First-principles data

Calculations on monoclinic Sb3AsTe6 [P2_1/m] with r2SCAN+D4 with independent particles and HSE06's gap yield a difference in optical absorption threshold between polarizations of 0.17 eV, a theoretical maximum solar cell efficiency for a film 500 nm thick of 6.5 %, an ion-clamped dielectric constant within the independent-particle approximation (IPA) of 24.62 and a linear absorption coefficient at a wavelength of 589 nm of 59.12 per μm. Calculations on cubic scandium oxide [Ia-3] (gap: HSE06, wavelength: 589, thickness: 500) with r2SCAN with independent particles and HSE06's gap yield a difference in optical absorption threshold between polarizations of 0.00 eV, a linear absorption coefficient at a wavelength of 589 nm of 0.00 per μm, a theoretical maximum solar cell efficiency for a film 500 nm thick of 0.0 %, an ion-clamped dielectric constant within the independent-particle approximation (IPA) of 3.91 and a V_d of 41.5. When it is measured, the electronic permittivity is 4 (from n squared).